[DFT (r2SCAN)] Cu4Hf3Si2 [No. 189], (10-10)-oriented surface: surface energy = 2.28 J/m2
[DFT (r2SCAN)] Ba3Cd2Sn3 [No. 63]: magnetic moment = 0.00 μB/atom